First-principles data

HSEsol gives Ni1 Pt1 Ru2 in P4/mmm a calculated electronic band gap of 0.0 eV.
GGA-PBEsol gives K1 Li1 S1 in P-6m2 a calculated electronic band gap of 2.6 eV.
SevenNet-0 (machine-learned potential) predicts that Ba1 Ge2 Ir1 Ru1 in I-4m2 (remark: without LO-TO splitting) has a highest optical phonon frequency at Γ of 223 cm⁻¹.
r²SCAN predicts that Mg2 Pd3 Sb1 in P-3m1 (-1.2% isotropic strain within the (0001) plane) has a lattice strain perpendicular to the (0001) planes of 0.910 %.
r²SCAN predicts that Co2 Ga1 Ti1 in I4/mmm has a net magnetization of 0.3 μB/atom. In the lab, Co2 Ga1 Ti1 (Fm-3m) shows a saturation moment per atom of 0.188 μB (at 4.2 or 5 K).
GGA-PBEsol gives Cr1 Mo2 Pt3 Rh6 in C2/m a νH of 0.269, a vL (polycrystal) of 5.882 km/s, a transverse wave speed cT in a polycrystalline solid of 3.308 km/s and a Debye temperature derived from elastic moduli of 454.4 K.
GGA-PBEsol predicts that Al5 Co4 Si3 in P-43m has a formation energy per atom of -0.4 eV/atom.
HSE06+BSE predicts that Ba1 Br6 Ca2 in P-31m (uniaxially strained by +2.4% along [0001]) has an Eb (lowest direct exciton) of 0.816 eV, a spectral position of the lowest-energy bright exciton of 5.139 eV and a 589 nm refractive index with excitonic contributions included of 1.909.
CHGNet 0.3.0 (machine-learned potential) predicts that Mn1 Ru2 Sb1 in R-3m has a maximum zone-centre vibrational frequency of the computational cell of 105.0 cm⁻¹.
HSE gives As2 Au1 Ge1 in C2/m (+1.5% isotropic strain within the (010) plane) a calculated electronic band gap of 0.0 eV.
GGA-PBEsol gives ordered LaZn0.5Hg0.5HfAs3 in Pm a V/N of 22 A^3/atom.
r²SCAN predicts that Hf2 Se3 Te3 Ti1 in P3m1 (at p = 1.5 GPa) has a density of electronic states g(E) within roughly 0.2 eV on either side of the Fermi level of 0.230 states/eV per atom.
PET-OMat-S (machine-learned potential) gives Ge1 N4 Pb1 Si1 in Imma a lowest Γ-point phonon frequency excluding acoustic modes (imaginary reported as negative) of 45.37 cm⁻¹, a Tr(κL)/3 at 300 K of 5.797 W/(m·K) and an average κL at 300 K (isotopically pure) of 5.839 W/(m·K).
GGA-PBEsol predicts that ordered Hg0.4Mg0.6S0.6Te0.4 in R3m has a formation energy per atom of -0.7 eV/atom.
PET-OMAD-S (machine-learned potential) predicts that In1 P1 Si1 in R3m has a formation energy per atom of -0.1 eV/atom.
HSE predicts that Ba1 Na4 Sb2 in R-3m has a theoretical density of 3.553 g/cm³, a nearest-neighbor distance averaged over all atoms of 3.193 Å, a unit cell dimension a of 5.289 Å, a lattice constant c of 27.37 Å and an average distance from the Sb site to its 10 nearest neighbors of 3.395 Å.